formula & symmetry & case & theory & remark & electron band mass [m_0] \\
\hline
V4Co4SiGe3 & P-43m & - & PBEsol & - & 0.38 \\
ZrTiPd$_{2}$Si$_{2}$ & R3m & +0.8% (11$\bar{2}$0) biaxial strain & PBEsol & doubtful & 0.94 \\